[HSE06 hybrid DFT] Ta₆AgSn (Pm-3) (remark: doubtful: the average over energy may be far from the value at the Fermi level itself, and can even change the other way): density of electronic states g(E) within roughly 0.2 eV on either side of the Fermi level = 1.093 states/eV per atom
[GGA-PBEsol] MoRuP (P-62m), on the lattice of ZrRuP: density of electronic states g(E) within roughly 0.2 eV on either side of the Fermi level = 1.032 states/eV per atom
[HSE06 hybrid DFT] BaRuNiGe₂ (I-4m2): density of electronic states g(E) within roughly 0.2 eV on either side of the Fermi level = 0.232 states/eV per atom, shear modulus (VRH average) = 44.05 GPa, polycrystalline Young's modulus (Hill) = 108.9 GPa, C11 = 151.9 GPa, C12 = 50.60 GPa, C13 = 48.16 GPa
[MS0] In₃AlAs₃Bi (R3m): density of electronic states g(E) within roughly 0.2 eV on either side of the Fermi level = 0.066 states/eV per atom
[AM05] TiAu₂ (I4/mmm), -1.2% biaxial strain in the (100) plane: density of electronic states g(E) within roughly 0.2 eV on either side of the Fermi level = 0.700 states/eV per atom, avg. Fermi velocity vF = 1.776 10⁵ m/s, spin polarization near the Fermi level = 16.46 %, maximum local spin moment = 0.169 Bohr magnetons
[PBEsol+SOC] Pt₂Al₃ (I4/mmm): density of electronic states g(E) within roughly 0.2 eV on either side of the Fermi level = 0.257 states/eV per atom
[OFR2] Ba₂CuN₂ (I4/mmm): density of electronic states g(E) within roughly 0.2 eV on either side of the Fermi level = 0.748 states/eV per atom
[r2SCAN meta-GGA] Ca₃Cd₂Al (P4/mmm), on the lattice of Ca3Mg2Al: density of electronic states g(E) within roughly 0.2 eV on either side of the Fermi level = 0.556 states/eV per atom, Drude ħω_p (rms average over x, y and z) = 5.700 eV, ωp (basal plane) = 5.689 eV, Drude plasma energy ħω_p along the c axis = 5.720 eV, ρ0λ averaged over transport directions = 12.79 10⁻¹⁶ Ω m², ρ0λ within the basal plane = 12.65 10⁻¹⁶ Ω m²
[GGA-PBEsol] CrAuTe4 (P2/m) (remark: not the ground state): density of electronic states g(E) within roughly 0.2 eV on either side of the Fermi level = 0.351 states/eV per atom, spin polarization near the Fermi level = -28.98 %, maximum local spin moment = 2.818 Bohr magnetons
[r2SCAN meta-GGA] Zr₂FeHg (P4/mmm): density of electronic states g(E) within roughly 0.2 eV on either side of the Fermi level = 0.584 states/eV per atom, avg. Fermi velocity vF = 3.665 10⁵ m/s, spin polarization near the Fermi level = -12.22 %, maximum local spin moment = 2.077 Bohr magnetons
[optB88-vdW] NiRhAl₂ (P3m1): density of electronic states g(E) within roughly 0.2 eV on either side of the Fermi level = 0.604 states/eV per atom, avg. Fermi velocity vF = 3.994 10⁵ m/s
[GGA-PBEsol] FePd₂Cu (P4/mmm): density of electronic states g(E) within roughly 0.2 eV on either side of the Fermi level = 0.674 states/eV per atom, avg. Fermi velocity vF = 4.460 10⁵ m/s, spin polarization near the Fermi level = -50.86 %, shear modulus (VRH average) = 68.18 GPa, polycrystalline Young's modulus (Hill) = 182.4 GPa, C11 = 277.3 GPa
[vdW-DF3-opt2] Nb3Sb (Pm-3n), +2.4% biaxial strain in the (110) plane: density of electronic states g(E) within roughly 0.2 eV on either side of the Fermi level = 0.599 states/eV per atom, strain energy per atom = 18.07 meV per atom, mean in-plane stress σ∥ (positive = tensile) = 6.441 GPa
[SCAN] BaRhCu₂ (R3m): density of electronic states g(E) within roughly 0.2 eV on either side of the Fermi level = 0.453 states/eV per atom, avg. Fermi velocity vF = 5.563 10⁵ m/s
[DFT-LDA] B19 MoPt: density of electronic states g(E) within roughly 0.2 eV on either side of the Fermi level = 0.732 states/eV per atom, avg. Fermi velocity vF = 3.799 10⁵ m/s
[WC] SrLaGa2 (Amm2): density of electronic states g(E) within roughly 0.2 eV on either side of the Fermi level = 1.004 states/eV per atom, avg. Fermi velocity vF = 2.322 10⁵ m/s
[v2-sregTM] La₂InAl (P4/mmm): density of electronic states g(E) within roughly 0.2 eV on either side of the Fermi level = 0.473 states/eV per atom, avg. Fermi velocity vF = 3.563 10⁵ m/s
[DFT-LDA] CdPbPAs (R3m): density of electronic states g(E) within roughly 0.2 eV on either side of the Fermi level = 0.156 states/eV per atom, avg. Fermi velocity vF = 4.658 10⁵ m/s
[GGA-PBEsol] Nb2Cu3 (Immm), on the lattice of Nb2Pd3: density of electronic states g(E) within roughly 0.2 eV on either side of the Fermi level = 0.796 states/eV per atom
[r²SCAN+rVV10] SrCa₂LaIr (P4/mmm): density of electronic states g(E) within roughly 0.2 eV on either side of the Fermi level = 0.696 states/eV per atom
[HSEsol] La₂AgSn (Fm-3m): density of electronic states g(E) within roughly 0.2 eV on either side of the Fermi level = 0.745 states/eV per atom, avg. Fermi velocity vF = 2.823 10⁵ m/s
[MS-B86bl] TiIr (Pm-3m): density of electronic states g(E) within roughly 0.2 eV on either side of the Fermi level = 1.638 states/eV per atom
[LAK] hexagonal zirconium monoxide (P-62m), +1.6% uniaxial strain along [1-100], other dimensions held: density of electronic states g(E) within roughly 0.2 eV on either side of the Fermi level = 0.026 states/eV per atom, strain energy per atom = 3.194 meV per atom, uniaxial stress σ (positive in tension) = 5.315 GPa
[GGA-PBEsol] Zr₂NbTiSi₄ (Pm): density of electronic states g(E) within roughly 0.2 eV on either side of the Fermi level = 0.436 states/eV per atom, shear modulus (VRH average) = 101.7 GPa, polycrystalline Young's modulus (Hill) = 252.3 GPa, Poisson's ratio (Voigt–Reuss–Hill average) = 0.241, vL (polycrystal) = 7.271 km/s, shear sound speed (polycrystalline) = 4.249 km/s